First-principles data

According to DFT (r2SCAN), Hg3Mg2Se3SnTe3 (Cm, No. 8) has a calculated direct band gap of 0.846 eV.
According to DFT (r2SCAN), Ni4ReSc (F-43m, No. 216) (remark: without LO-TO splitting) has a highest optical phonon frequency at Γ of 384 cm-1.
At the DFT (r2SCAN) level, ordered BeTe0.75Se0.25 (Amm2, No. 38) shows a unit-cell parameter a of 3.930 Å, a cell length b of 9.630 Å, a c of 9.409 Å, a ρ of 4.642 g/cm3 and an average nearest-neighbour interatomic distance of 2.349 Å.
According to DFT (r2SCAN), ZnIn2SnN4 (I-4) (+6.75% shear strain between [100] and [001]) (remark: doubtful: differences from other cells or methods may come from unequal k-meshes, smearings or other settings; without LO-TO splitting) has a highest optical phonon frequency at Γ of 626 cm-1.
At the r²SCAN+D3(BJ) level, Pt2S3Se3Ti (P3m1, No. 156) (under biaxial strain of -3% in the (0001) plane) (remark: without LO-TO splitting) shows a highest optical phonon frequency at Γ of 369 cm-1.
At the DFT (r2SCAN) level, B2GaO6Sr (R-3, No. 148) shows a D(E) averaged from about 0.2 eV below to about 0.2 eV above EF of 0.718 states/eV per atom.
At the DFT (PBEsol) level, CaCuScTe3 (Cmcm, No. 63) shows a B0 of 48 GPa.
According to SevenNet-l3i5 (machine-learned potential), GaMgNi2 (P4/mmm, No. 123) (remark: without LO-TO splitting) has a highest optical phonon frequency at Γ of 330 cm-1.
At the PET-OMat-S (machine-learned potential) level, IrTiW2 (P42/mmc, No. 131) shows a Hill-averaged shear modulus GH of 116.4 GPa, an E_VRH of 303.9 GPa, a single-crystal elastic constant C11 of 482.9 GPa, a single-crystal elastic constant C12 of 149.1 GPa, a single-crystal elastic constant C13 of 158.8 GPa and a single-crystal elastic constant C33 of 439.7 GPa.
At the PBEsol+SOC level, ordered In0.5Ga0.5Sb (Pmm2, No. 25) (remark: doubtful) shows an average vF of 9.974 10⁵ m/s.
According to PBEsol+U, Ba3SiS4O (R3m) has a volume of 27 Å³/atom.
At the DFT (LDA) level, Cd2La2NSb2 (I4/mmm, No. 139) shows a calculated bandgap energy of 0.0 eV.
At the HSEsol+SOC level, ordered CdS0.75Te0.25 (Cm, No. 8) shows a calculated bandgap energy of 1.1 eV.
According to DFT (r2SCAN), BaSnN2 (P4/nmm) has a unit-cell parameter a of 4.110 Å, a c of 8.471 Å, a ρ of 6.594 g/cm3 and an average nearest-neighbour interatomic distance of 2.228 Å.
At the hybrid DFT (HSE06) level, CoIrMo2Ru2Si6 (Fmm2, No. 42) (shear strain of +3.6% between the [010] and [001] directions) shows a D(E) averaged from about 0.4 eV below to about 0.4 eV above EF of 0.323 states/eV per atom, a ΔE vs. the undeformed cell of 2.362 meV/atom and a shear stress component of 1.608 GPa.
According to r²SCAN+D3(BJ)-ATM, K2O6RuTi (Fm-3m, No. 225) has a formation energy of -2.0 eV per atom.
According to hybrid DFT (HSE06), MoPdZn2 (P4/mmm, No. 123) (remark: without LO-TO splitting) has a highest optical phonon frequency at Γ of 229 cm-1.
At the r²SCAN+D3(BJ)-ATM level, ordered Mg0.5Zn0.5Te (Pmc21, No. 26) shows a calculated bandgap energy of 2.2 eV.
According to DFT (r2SCAN), AgAlCu4 (F-43m, No. 216) has a D(E) averaged from about 0.2 eV below to about 0.2 eV above EF of 0.413 states/eV per atom.
According to DFT (r2SCAN), Mg4OP2 (I4/mmm, No. 139) has a directionally averaged hole effective mass (harmonic mean) of 0.589 m_e.
According to DFT (PBEsol), AcBLi2SSe3 (Cm, No. 8) has a directionally averaged hole effective mass (harmonic mean) of 0.606 m_e, a Hill-averaged shear modulus GH of 29.95 GPa, an E_VRH of 76.59 GPa, a highest Γ-point phonon frequency of the simulation cell of 634.6 cm-1, an energy of mixing ΔE_mix (reference states: Li2AcBS4 and Li2AcBSe4, both in space group I-42m) of 3.050 meV/atom and a ν_VRH of 0.279.
According to hybrid DFT (HSE06), SnGe (F-43m) (at 0.5 GPa) has a D(E) averaged from about 0.2 eV below to about 0.2 eV above EF of 0.005 states/eV per atom.
At the DFT (r2SCAN) level, CsCl-type potassium hydride (remark: without LO-TO splitting) shows a highest optical phonon frequency at Γ of 432 cm-1.
According to PET-MAD-S 1.6 (machine-learned potential), Ag5AuFr2S4 (C2/m, No. 12) (remark: doubtful: it relaxed to a cell whose proportions differ from the given one's by over 8%) has a Hill-averaged shear modulus GH of 7.28 GPa, an E_VRH of 18.30 GPa, a highest Γ-point phonon frequency of the simulation cell of 331.0 cm-1, an energy of mixing ΔE_mix (reference states: FrAg3S2 and FrAu3S2, both in space group P-3m1) of -5.730 meV/atom, a ν_VRH of 0.256 and an isotropic aggregate VP of 1.971 km s⁻¹.
According to DFT (PBEsol), K3LuO8Ta2 (P-3m1, No. 164) has a calculated bandgap energy of 4.3 eV.
According to r²SCAN+rVV10, L12 NbRu3 ((111) plane strained biaxially by -2.4%, remaining dimensions unchanged) has a D(E) averaged from about 0.2 eV below to about 0.2 eV above EF of 0.968 states/eV per atom, an average vF of 5.413 10⁵ m/s, a ΔE vs. the undeformed cell of 40.57 meV/atom and an average in-plane normal stress (+ tensile, − compressive) of -19.83 GPa.
At the DFT (LDA) level, Al2As2Ga2GeSe (C2, No. 5) shows a directionally averaged hole effective mass (harmonic mean) of 0.189 m_e.
According to DFT (PBEsol), PtZn3 (P4/mmm, No. 123) has a D(E) averaged from about 0.4 eV below to about 0.4 eV above EF of 0.277 states/eV per atom and a highest Γ-point phonon frequency of the simulation cell of 190.7 cm-1.
At the r²SCAN+rVV10 level, Cu2TeI6 (R-3) shows a volume of 35 Å³/atom.
At the hybrid DFT (HSE06) level, AsBi3Se4Zr4 (Cm, No. 8) shows a calculated bandgap energy of 0.0 eV.
According to MACE-MPA-0 (machine-learned potential), As2La2O2PdZn (P-4m2, No. 115) (under biaxial strain of +2.4% in the (110) plane) has a volume of 19 Å³/atom.
According to hybrid DFT (HSE06), AgCuGa2Se2Te2 (C2, No. 5) has a formation energy of -0.5 eV per atom.